1. tetragonal Au7Co [I4/mmm]: GGA-PBEsol E_form 0.14 eV per atom
2. TaW5Re [Fmm2]: r²SCAN DOS within ~0.2 eV of E_F 0.548 states/eV per atom
3. MnNi5Ga4 [P4/mmm], at 20 GPa: AM05 DOS within ~0.2 eV of E_F 0.507 states/eV per atom, spin polarisation near the Fermi level -11.43 %, maximum site-projected spin moment 3.272 μB
4. Ba4SrO5 [I4/m]: rSCAN E_form -2.83 eV per atom
5. orthorhombic Ni6CrTi [Pmm2]: PET-OMat-S (machine-learned potential) volume 11.3 A^3/atom
6. hexagonal BiPbRb [P6_3mc], biaxial ε_∥ = +2%, (11-20) plane: N12 volume 44.5 A^3/atom
7. Na2PtS2 [Immm], +1.6% uniaxial strain along [010]: optPBE-vdW directionally averaged hole effective mass (harmonic mean) 1.233 m₀, strain energy E_s 0.998 meV/atom, σ_uniaxial (tensile > 0) 1.138 GPa
8. orthorhombic RuPuB4 [Cmmm], ε_[010] = +2%, uniaxial: GGA-PBEsol (remark: not the ground state) maximum first-shell bond length around boron 1.883 Å, average transverse strain -0.382 %
9. trigonal Al2Mn2Si [P-3m1]: MACE-MPA-0 (machine-learned potential) (remark: without LO-TO splitting) highest optical phonon frequency at Γ 334 1/cm
10. MnNiGe [P63/mmc], spins up-up-down-down: GGA-PBEsol maximum site-projected spin moment 2.751 μB, relative total energy (ferromagnetic start = 0) 24.63 meV per Mn atom, DOS within ~0.4 eV of E_F 0.729 states/eV per atom
11. A15 PdV3, sheared by +3.6% between the [110] and [001] axes: r²SCAN DOS within ~0.2 eV of E_F 1.490 states/eV per atom, strain energy E_s 3.740 meV/atom, τ 2.490 GPa
12. monoclinic AuHf5 [C2/m]: GGA-PBEsol computed band gap E_g 0.00 eV
13. orthorhombic Pt2RhNiMg4Sb4 [I222]: GGA-PBEsol DOS within ~0.4 eV of E_F 0.508 states/eV per atom
14. trigonal sodium titanium disulfide (NaTiS2) [P-3m1]: DFT-LDA E_form -1.60 eV per atom
15. SrGa2 [P6/mmm], +1.5% uniaxial strain along [1-100]: MACE-MPA-0 (machine-learned potential) (remark: without LO-TO splitting) highest optical phonon frequency at Γ 182 1/cm
16. tetragonal ordered Ta1.5Nb0.5Mo [I4/mmm], biaxial ε_∥ = +0.5%, (001) plane: r²SCAN strain along the (001) plane normal -0.493 %